GdPd3 [Pm-3m] was studied in BEEF-vdW, where its Gd spin moment equals 6.95 Bohr magnetons.

La3S4 [I-43d] was studied in vdW-DF2, where its second-order elastic constant C33 equals 79.4 GPa, its second-order elastic constant C44 equals 17.5 GPa and its second-order elastic constant C66 equals 17.5 GPa.

Within HSE06+D3, ilmenite-type MgTiO₃ is found to have a high-frequency dielectric constant of 4.11.

Within r²SCAN, tetragonal LuNi₂B₂C [I4/mmm, tetragonal] is found to have a total magnetic moment per atom of 0.00 Bohr magnetons per atom.